Pb2CdTeO6 [C2/c] was studied in DFT (r2SCAN), where its ΔH_f equals -1.27 eV atom⁻¹.
the nickel ruthenium fluoride NiRuF₆ [R-3, No. 148] was studied in r2SCAN+rVV10, where its ΔH_f equals -2.11 eV atom⁻¹.
Within DFT (r2SCAN), the lithium copper titanium sulfide LiCu₃TiS₄ [P-43m, No. 215] is found to have a ΔH_f of -0.97 eV atom⁻¹.
YRu2B2 [I4/mmm] was studied in DFT (r2SCAN), where its ΔH_f equals -0.55 eV atom⁻¹.
BrFeI₅Th [P-1, No. 2] was studied in r2SCAN+U+rVV10, where its ΔH_f equals -1.05 eV atom⁻¹.
Within r2SCAN+rVV10, BaBrNbO₃ [I4mm, No. 107] is found to have a ΔH_f of -2.83 eV atom⁻¹.
ZrV₂O₇ (zirconium vanadate) [R-3, No. 148] was studied in DFT (r2SCAN), where its ΔH_f equals -2.89 eV atom⁻¹.
Ra2TeF2 [P-3m1] was studied in r2SCANh, where its ΔH_f equals -3.21 eV atom⁻¹.
intermetallic FeCoSn [P6₃/mmc, No. 194] was studied in DFT (PBE), where its ΔH_f equals 0.13 eV atom⁻¹.
Within r2SCAN+U, the rubidium titanium fluoride RbTiF₅ [P2₁, No. 4] is found to have a ΔH_f of -3.56 eV atom⁻¹.
Within DFT (r2SCAN), the manganese cobalt gallium carbide Mn₄Co₂Ga₂C [I4/mmm, No. 139] is found to have a ΔH_f of -0.21 eV atom⁻¹.
In experiments on PbMoO4 (I41/a), the formation enthalpy is -1051.9 kJ/mol (wulfenite, 298.15 K). Within HSE06+D3, scheelite-type lead(II) molybdate is found to have a ΔH_f of -1.77 eV atom⁻¹.
the cesium thallium fluoride Cs₃TlF₆ [R-3c, No. 167] was studied in DFT (PBEsol), where its ΔH_f equals -2.45 eV atom⁻¹.
Within DFT (r2SCAN), Cr₂MnSe₂Te₂ [R3m, No. 160] is found to have a ΔH_f of -0.69 eV atom⁻¹.
Within hybrid DFT (HSE06), Cs2PdBi2 [Cmcm] is found to have a ΔH_f of -0.51 eV atom⁻¹.
Rb₃S₂Se [P31m, No. 157] was studied in r2SCAN+rVV10, where its ΔH_f equals -1.10 eV atom⁻¹.
the calcium niobium nitride CaNbN₂ [R-3m, No. 166] was studied in DFT (r2SCAN), where its ΔH_f equals -1.38 eV atom⁻¹.
the actinium tin bromide AcSn₂Br₇ [Pmn2₁, No. 31] was studied in r2SCAN+rVV10, where its ΔH_f equals -1.42 eV atom⁻¹.
the silver copper iron fluoride AgCuFeF₆ [C2, No. 5] was studied in DFT (r2SCAN), where its ΔH_f equals -2.00 eV atom⁻¹.
Measurements on In2Te3 (F-43m) find a formation enthalpy of -0.408 eV/atom (298 K). Bi2Te3-type diindium tritelluride was studied in r2SCAN+rVV10, where its ΔH_f equals -0.37 eV atom⁻¹.
Within r2SCAN+U, the chromium tungsten oxide Cr₃WO₆ [R3, No. 146] is found to have a ΔH_f of -2.16 eV atom⁻¹.
the gold arsenide AuAs [P2₁2₁2₁, No. 19] was studied in r2SCAN+rVV10, where its ΔH_f equals 0.15 eV atom⁻¹.
Within hybrid DFT (HSE06), Ba₃Bi₂O₉Te [P-3m1, No. 164] is found to have a ΔH_f of -1.89 eV atom⁻¹.
CdCl₂ITl [Pnma, No. 62] was studied in DFT (r2SCAN), where its ΔH_f equals -1.13 eV atom⁻¹.
intermetallic NbCo₂Pt [I4/mmm, No. 139] was studied in DFT (r2SCAN), where its ΔH_f equals -0.23 eV atom⁻¹.
Experiment gives K2Be(SO4)2 (phase not stated) a formation enthalpy of -2672.3 kJ/mol, or -2.1305 eV/atom (298 K). Within hybrid DFT (HSE06), K2Be(SO4)2 [P3] is found to have a ΔH_f of -1.87 eV atom⁻¹.
Within hybrid DFT (HSE06), B₃H₂NO₄ [C2, No. 5] is found to have a ΔH_f of -1.78 eV atom⁻¹.
Within DFT (r2SCAN), AgCuO2 [P63/mmc] is found to have a ΔH_f of -0.51 eV atom⁻¹.
Within DFT (r2SCAN), the cesium thallium fluoride CsTl₃F₄ [R3m, No. 160] is found to have a ΔH_f of -2.11 eV atom⁻¹.
Experiment gives MnF2 (P42/mnm) a formation enthalpy of -794.96 kJ/mol (298 K). Within DFT (r2SCAN), MnF₂ (manganese difluoride) [P-31m, No. 162] is found to have a ΔH_f of -2.86 eV atom⁻¹.
Within DFT (r2SCAN), the lanthanum titanium ruthenium oxide LaTiRuO₆ [P4₂/m, No. 84] is found to have a ΔH_f of -2.57 eV atom⁻¹.
the ruthenium oxide Ru₂O₅ [C2/c, No. 15] was studied in r2SCAN+rVV10, where its ΔH_f equals -1.07 eV atom⁻¹.